First-principles data

Task: estimate the LAK + Boltzmann transport with a constant mean free path result for BaLi2Si in Pmmn (crystal structure from r2SCAN, cell edges a, c, b in order of increasing length) (remark: not checked against measurements; its Fermi surface is small, so slight doping could change this greatly).
Answer: three-axis-averaged transverse orbital Δρ/ρ(0) at Bℓ = 100 T nm (ℓ the mean free path) 2.8 %, three-axis-averaged transverse orbital Δρ/ρ(0) at Bℓ = 1000 T nm (ℓ the mean free path) 140 %, longitudinal orbital MR (three-axis average, field × mean free path = 100 T nm) 0.078 % and longitudinal orbital MR (three-axis average, field × mean free path = 1000 T nm) 0.74 %